DFT results

RPBE gives niccolite (NiAs) (remark: not checked against measurements; the lattice has imaginary phonons at 295 K in one or more functionals) a product of bulk resistivity and electron mean free path for current along a, with constant mean free path of 8.39 ×10⁻¹⁶ Ω m², a ρλ along the c axis at constant λ of 7.92 ×10⁻¹⁶ Ω m² and a direction-averaged ρ₀λ product (constant mean free path approximation) of 8.23 ×10⁻¹⁶ Ω m².

r2SCAN+rVV10 predicts that cation–anion codoped Pca2₁ Hf0.5Zr0.5O2 (Gd on 6.25% of cation sites, F on 3.12% of anion sites) (fully relaxed, one Hf15Zr15Gd2O62F2 SQS, lowest unconstrained polarization switching pathway found for 32 f.u.) (remark: 4f levels left out) has a saddle-point volume per cation site of 33.70 Å^3 and a calculated band gap (at the transition state) of 4.61 eV.

LAK on r2SCAN geometries predicts that bulk Ge (Fd-3m) containing Sb_Ge defects at a site fraction of 1.85% (8.1×10²⁰ cm⁻³) (non-SOC calculation, ordered array of neutral impurities, host at its undoped r2SCAN lattice constants, conduction band edge defined at L) (remark: not checked against measurements; the sampled k-points may miss some valleys) has a Fermi energy above the conduction band edge for jellium doping of the pure host to the same electron density of 0.397 eV.

PBEsol on HSE06 geometries predicts that the (B_Si–Au_Si) defect complex in diamond cubic Si (charge +1, spin 1/2, about C3v symmetry, nucleus: Si with 4 Si at 2.35 to 2.36 Å, 5.74 Å from the atom with the most spin, mean of 3 alike) (remark: sensitive to the k-mesh) has a Voronoi atomic spin population ρ of 0.011 electrons.